{"formula": "MgV2Rh9", "sg": "No. 123", "xc": "r2SCAN", "imaginary part of the interband dielectric function at 0.5 eV": 77, "imaginary part of the interband dielectric function at 0.75 eV": 70, "imaginary part of the interband dielectric function at 1 eV": 80, "imaginary part of the interband dielectric function at 1.25 eV": 72, "imaginary part of the interband dielectric function at 1.5 eV": 67, "imaginary part of the interband dielectric function at 2 eV": 53}
{"formula": "Sc3Ni4Sn2Si2", "sg": "Immm", "xc": "r2SCAN", "mean atoms-in-molecules (AIM) basin volume for Sc [Å^3]": 11.0, "mean atoms-in-molecules (AIM) basin volume for Ni [Å^3]": 14.3, "mean atoms-in-molecules (AIM) basin volume for Sn [Å^3]": 26.4, "mean atoms-in-molecules (AIM) basin volume for Si [Å^3]": 15.9}
{"formula": "Mg5Pd4Al4", "sg": "No. 87", "xc": "r2SCAN", "intensity reflection coefficient at 450 nm [%]": 71, "intensity reflection coefficient at 550 nm [%]": 66, "intensity reflection coefficient at 633 nm [%]": 70, "intensity reflection coefficient at 650 nm [%]": 71}
{"formula": "Na2MgSn2Se6", "sg": "No. 12", "xc": "r2SCAN+rVV10", "abs(CQ) for Mg [MHz]": 1.87, "highest pure quadrupole resonance frequency of magnesium [MHz]": 0.561, "electric field gradient Vzz at Sn [×10²¹ V/m²]": 3.45, "EFG asymmetry (Sn)": 0.08}
{"formula": "Li9Mg3(PO4)4F3", "sg": "No. 173", "xc": "r2SCAN", "electron occupation of the 3p subshell per phosphorus atom": 1.1, "centre of gravity of the occupied P 3p states with respect to the top of the valence band [eV]": -4.79, "electron occupation of the 2p subshell per oxygen atom": 5.2, "centre of gravity of the occupied O 2p states with respect to the top of the valence band [eV]": -2.46, "electron occupation of the 2p subshell per fluorine atom": 5.8, "centre of gravity of the occupied F 2p states with respect to the top of the valence band [eV]": -3.10}
{"formula": "Cs2NbCl6", "sg": "Fm-3m", "xc": "r2SCAN+rVV10", "density of states effective mass for electrons [mₑ]": 5.1, "effective DOS Nc (T = 300 K) [per cm³]": 2.9e+20, "ΔE to next CB (same spin) [eV]": 0.00, "ΔE from CBM to opposite-spin CBM [eV]": 0.44, "mh* [mₑ]": 11, "density-of-states mass md* for holes [mₑ]": 11}
{"formula": "Sc3Zr3FeTe2", "sg": "No. 189", "xc": "r2SCAN", "abs(CQ) for Zr [MHz]": 21.9, "highest pure quadrupole resonance frequency of zirconium [MHz]": 6.46, "electric field gradient Vzz at Fe [×10²¹ V/m²]": 1.40, "EFG asymmetry (Fe)": 0.00, "electric field gradient Vzz at Te [×10²¹ V/m²]": -9.34, "EFG asymmetry (Te)": 0.00}
{"formula": "CsSrHF2", "sg": "No. 123", "xc": "r2SCAN", "conduction-band effective mass [mₑ]": 0.70}
{"formula": "La2Ir3CuGa4", "sg": "No. 115", "xc": "r2SCAN", "Fermi-level DOS including spin-orbit effects [per eV per atom]": 0.66}
{"formula": "LiV3Co4Sb4", "sg": "I-42m", "xc": "r2SCAN", "mean Bader effective charge QB of Li [e]": 0.85, "mean Bader effective charge QB of V [e]": 1.08, "mean Bader effective charge QB of Co [e]": -0.76, "mean Bader effective charge QB of Sb [e]": -0.26}
{"formula": "Hg2ReO5(OH)", "sg": "Cm", "xc": "r2SCAN+rVV10", "density of states effective mass for electrons [mₑ]": 0.67, "effective DOS Nc (T = 300 K) [per cm³]": 1.4e+19, "spacing of the two lowest CBs [eV]": 1.21, "mh* [mₑ]": 3.3, "density-of-states mass md* for holes [mₑ]": 10, "effective density of states in the valence band at 300 K [per cm³]": 8.1e+20}
{"formula": "K4P2S6·4H2O", "sg": "No. 14", "xc": "r2SCAN", "C11 [GPa]": 31.4, "C12 [GPa]": 13.4, "C13 [GPa]": 19.2, "C22 [GPa]": 33.8, "C23 [GPa]": 12.8, "C33 [GPa]": 30.1}
{"formula": "RbLiFe2Cl6", "sg": "No. 1", "xc": "r2SCAN+U+rVV10", "atomic volume [Å3/atom]": 25.6}
{"formula": "NaFe(AsO4)F", "sg": "No. 15", "xc": "HSE06", "theoretical energy gap [eV]": 3.83}
{"formula": "SrCa3Pt", "sg": "Cm", "xc": "r2SCAN", "dNN(Ca–Pt) [Å]": 2.94, "dNN(Sr–Pt) [Å]": 3.07}
{"formula": "RbSnP2S7", "sg": "C2", "xc": "r2SCAN+rVV10", "formation energy per atom [eV per atom]": -0.55}
{"formula": "disodium disulfate (Na2S2O7)", "sg": "No. 2", "xc": "r2SCAN shifted to the HSE06 gap", "static refractive index n(0)": 1.55, "high-frequency dielectric constant": 2.40, "refractive index at 589 nm": 1.56, "long-wavelength refractive-index anisotropy": 0.007, "birefringence Δn at 589 nm": 0.007, "Abbe no.": 80}
{"formula": "Ta2VC3", "sg": "No. 12", "xc": "r2SCAN", "C11 [GPa]": 584, "C12 [GPa]": 153, "C13 [GPa]": 166, "C22 [GPa]": 566, "C23 [GPa]": 155, "C33 [GPa]": 567}
{"formula": "MoAlGe", "sg": "No. 153", "xc": "r2SCAN", "L* (CIELAB colour)": 73, "redness (a*)": 1, "CIE b*": -1, "C*": 2}
{"formula": "BaNi2(PO4)2", "sg": "No. 148", "xc": "r2SCAN+U", "in-plane (ab) electron effective mass [mₑ]": 34}
{"formula": "Cs3Ta(O2)4", "sg": "I-42m", "xc": "r2SCAN", "electron occupation of the 5p subshell per cesium atom": 5.9, "centre of gravity of the occupied Cs 5p states with respect to the top of the valence band [eV]": -7.22, "electron occupation of the 5d subshell per tantalum atom": 2.2, "centre of gravity of the occupied Ta 5d states with respect to the top of the valence band [eV]": -3.62, "electron occupation of the 2p subshell per oxygen atom": 4.5, "centre of gravity of the occupied O 2p states with respect to the top of the valence band [eV]": -3.22}
{"formula": "YHf2Rh2", "sg": "No. 139", "xc": "r2SCAN", "atomic volume [Å3/atom]": 21.4}
{"formula": "Li2SrSiSe4", "sg": "No. 121", "xc": "HSE06", "theoretical energy gap [eV]": 2.84}
{"formula": "LiPN2", "sg": "No. 122", "xc": "HSE06", "theoretical energy gap [eV]": 5.14}